Q: What does PBE+D3 give for Al3P2As [No. 21]?
A: The computed bandgap energy is 1.45 eV.

Task: estimate the DFT (PBEsol) result for BaHg2Si2Se7 [No. 7] ((001) in-plane biaxial strain of +1%).
Answer: computed bandgap energy 1.04 eV